Computed values

When SnGe₂SeTe₂ in P3m1 is calculated with GLLB-SC, the electron band mass is 0.27 m_0.

When HfSnSi₂O₈ in P1 is calculated with DFT (PBE), the electron band mass is 0.98 m_0.

We ran optB88-vdW on an isolated sheet of ordered WS₀.₅Se₁.₅ in C2/m (2L) and found that its electron band mass is 0.45 m_0.

We ran PBE+D3 on Na2Ag3Cl5 in C2/m and found that its electron band mass is 0.33 m_0.

When fluorite CdF₂ in Fm-3m is calculated with vdW-DF, the electron band mass is 0.38 m_0. In experiments on it, the electron mass is 0.4 m_e.

When an isolated sheet of 2H-WTe₂ (1 layer thick) is calculated with rev-vdW-DF2, the electron band mass is 0.31 m_0.

We ran PBE+D3(BJ) on In₆Al₅GaS₆Se₆ in P31m and found that its electron band mass is 0.20 m_0.

When Ga₃Al₃AsP₅ in Cm is calculated with DFT (PBEsol) (remark: doubtful), the electron band mass is 0.35 m_0.

When Ge₂PBr in Pmn2₁ is calculated with DFT (PBE) (remark: doubtful), the electron band mass is 0.39 m_0.

When Hf₂SnSiO₈ in P-1 is calculated with DFT (PBE), the electron band mass is 0.54 m_0.

When K₄Ag₂SbAs in Amm2 is calculated with DFT (PBE), the electron band mass is 0.28 m_0.

When SnGePCl in Pmn2₁ is calculated with DFT-LDA, the electron band mass is 0.35 m_0.

When an isolated sheet of GeBi₂Te₄ in R-3m (2L) is calculated with r²SCAN+rVV10, the electron band mass is 0.12 m_0.

We ran rev-vdW-DF2 on an isolated sheet of ordered SnS₀.₅Se₁.₅ in Pc (1 layer thick) (remark: doubtful) and found that its electron band mass is 0.34 m_0.

When the cesium strontium lead chloride Cs₃Sr₂PbCl₉ in P-3m1 is calculated with r2SCAN meta-GGA, the electron band mass is 0.76 m_0.

We ran PBE+D3(BJ) on the yttrium tantalum chloride YTaCl₈ in P2 (remark: doubtful) and found that its electron band mass is 2.58 m_0.